Computed values

- Ta2NiS4 (P-3m1): r²SCAN+rVV10 density 7.88 g/cc, energy above the convex hull of competing phases 66 meV atom⁻¹, atomization energy per atom 5.89 eV per atom, DOS at the Fermi level 0.18 per eV per atom